HfN electrode on a bilayer dielectric of 2.2-nm-thick HfO2 and 0.7-nm-thick SiO2 with 1 carbon and 2 nitrogen atoms in the oxygen plane
functional: Tsu-Esaki tunnelling with the PBEsol/HSE06 barrier and PBEsol band mass
log₁₀ of the gate dielectric leakage: -4.13 A/cm²

WC on 1.8 nm HfO2 and 0.7 nm SiO2, cap plane with 1 Sc, oxygen plane with 3 N
functional: Tsu-Esaki tunnelling with the PBEsol/HSE06 barrier and PBEsol band mass
log₁₀ of the gate dielectric leakage: -4.17 A/cm²

TiC electrode on a HfO2/SiO2 gate dielectric (2.1 nm/0.7 nm) with 3 oxygen-plane and 4 contact-plane vacancies and the second plane containing 3 nitrogen and 1 oxygen
functional: Tsu-Esaki tunnelling with the PBEsol/HSE06 barrier and PBEsol band mass
log₁₀ of the gate dielectric leakage: -2.96 A/cm²

TiN/HfO2 (2.1 nm)/SiO2 (0.7 nm) gate stack with 1 Al and 2 Zr in the cap plane, 3 vacancies in the oxygen plane and 4 vacancies in the contact plane
functional: Tsu-Esaki tunnelling with the PBEsol/HSE06 barrier and PBEsol band mass
log₁₀ of the gate dielectric leakage: -5.30 A/cm²